Computed values

According to WC, manganese cadmium gallium carbide (Mn6CdGaC2) (P4/mmm, No. 123) (remark: doubtful: it includes the strain energy of another functional's geometry) has a formation enthalpy of -0.08 eV per atom.

At the DFT (LDA) level, CdZn3S3Se (P3m1) (remark: doubtful: it includes the strain energy of another functional's geometry) shows a formation enthalpy of -0.77 eV per atom.